Simulation summary

NaCl-type BaO was studied in PBEsol, where its one-third of the trace of the high-frequency dielectric tensor equals 4.280, its static refractive index n(0) averaged over directions equals 2.069 and its optical anisotropy Δn (ne − no) equals 0.000. When it is measured, the electronic permittivity is 3.9 (square of refractive index) and the refractive index is 1.883 (extrapolated to infinite wavelength).
Within vdW-DF-C09, NiAgCu3 (space group R3m) is found to have a density of electronic states g(E) within roughly 0.2 eV on either side of the Fermi level of 0.509 states/eV per atom and a highest spin magnetic moment among all atomic sites of 0.069 μ_B.
CaAu5 (space group P6/mmm) was studied in r²SCAN+SOC, where its density of electronic states g(E) within roughly 0.2 eV on either side of the Fermi level equals 0.314 states/eV per atom.
Within rVV10, NaBO2 (space group C2/c) is found to have a bulk modulus K of 49 GPa.
VSn2Se4Te2 (space group C2/m) was studied in SCAN+rVV10 (remark: not the ground state), where its magnetic moment per atom equals 0.24 Bohr magnetons per atom.
KRhF6 (space group R-3) (at 10 GPa) was studied in PBEsol, where its calculated bandgap energy equals 0.00 eV.
Within PET-OMat-S (machine-learned potential), AuAgCuZn (space group F-43m) is found to have a V/N of 15.4 Å³/atom.
Within r2SCAN, CaBiPO6 (space group P312) is found to have a calculated Eg^dir of 2.263 eV.
BaSn2F6 (space group Immm) was studied in PBEsol (remark: doubtful), where its hole effective mass mh* harmonically averaged over directions equals 2.038 m_0.
NaAgC2 (space group P-6m2) was studied in PBEsol, where its largest normal-mode wavenumber at the simulation cell's Brillouin-zone center equals 1974 cm⁻¹.
Ca6Se3O2 (space group C2/m) (+1% biaxial strain in the (001) plane) was studied in r2SCAN (remark: without LO-TO splitting), where its highest-frequency Γ mode without LO–TO splitting equals 304 cm⁻¹.
MoGe (space group Cmcm) (on the lattice of MoSi) was studied in HSE12, where its density of electronic states g(E) within roughly 0.2 eV on either side of the Fermi level equals 0.287 states/eV per atom and its average electron speed at the Fermi level equals 4.720 10⁵ m/s.
Within MACE-MPA-0 (machine-learned potential), AuSeO3 (space group P2_1/m) (remark: doubtful: it relaxed to a cell whose proportions differ from the given one's by over 8%) is found to have a softest optical mode frequency at q = 0 (negative if unstable) of -174.3 cm⁻¹.
Within revPBE0, ZnCd3SSeTe2 (space group Cm) is found to have a bulk modulus K of 46 GPa.
Co7Ag (space group Fm-3m) was studied in PBEsol, where its V/N equals 11.2 Å³/atom.
Within PBEsol, ordered CaGe0.5Si0.5N2 (space group I-4) is found to have an elastic-constant Debye temperature TD of 583.0 K.
Within LDA, InGa3Al2N6 (space group Pmm2) is found to have a ΔEf of -0.92 eV per atom.
Within r2SCAN, Au2TiAl (space group P4/mmm) (remark: doubtful) is found to have an average electron speed at the Fermi level of 5.962 10⁵ m/s.
Within r²SCAN+SOC, CrCo3 (space group Pm-3m) is found to have a density of electronic states g(E) within roughly 0.2 eV on either side of the Fermi level of 1.382 states/eV per atom.
Co3Pt6Cu2Ni (space group C2/m) was studied in HSE06, where its magnetic moment per atom equals 0.74 Bohr magnetons per atom.
Within r2SCAN, NbCoGa2 (space group P4/mmm) (-2% uniaxial strain along [100]) is found to have a V/N of 13.9 Å³/atom.
Within HSE06+BSE, CuAu-ordered Ga0.5Al0.5N (at 12 GPa) is found to have a n_BSE(589 nm) of 2.304.
Within HSE06, BaCaZn2Ag2 (space group P-3m1) is found to have a ΔEf of -0.25 eV per atom.
Sc2BaSnO6 (space group R3) was studied in LAK (remark: doubtful), where its hole effective mass mh* harmonically averaged over directions equals 3.050 m_0.